DFT results

## amorphous InGaZnO4, O atom (bonded to 1 Ga and 2 Zn; 1.71 Å from the defect) at interstitial H (charge -1; as a hydroxyl; nearest metals Ga at 2.4 Å, Ga at 2.4 Å, Zn at 2.6 Å, Zn at 3.1 Å and Zn at 3.1 Å)
LAK on r²SCAN geometries results
remark: such values missed their lab check; a learned potential made the glass; metals trap two of the electrons, and in HSE06 such forms are almost never as stable as charge +1; includes a lasting rearrangement of the glass
oxygen-17 quadrupolar coupling C_Q: 3.02 MHz